silicon-rich a-SiN:H ([H] = 13 at.%, cell composition Si52N56H16), reaction Si-H + HBr → Si-Br + H2 of one molecule with one Si-H bond, one 1.48 Å bond chosen for a low-energy saddle point, first coordination shell 1 H + 3 N around the attacked Si and 1 Si around the leaving H; transition-state theory on r2SCAN+rVV10 (remark: not checked against measurements; the glass is a bond-switching model; no tunnelling or back reaction); log10 of the pre-exponential factor in s⁻¹ at 25 °C, including the zero-point contribution 12.7; log10 of the reaction rate constant k in s⁻¹ at 400 °C, starting from the molecular precursor state beside the bond 5.0; log10 of the reaction rate per bond in s⁻¹ at 400 °C, in equilibrium with the gas at 1 bar 0.6; log10 of the pre-exponential factor in s⁻¹ at 400 °C, including the zero-point contribution 12.8; log10 of the reaction rate constant k in s⁻¹ at 900 °C, starting from the molecular precursor state beside the bond 8.4; log10 of the reaction rate per bond in s⁻¹ at 900 °C, in equilibrium with the gas at 1 bar 2.9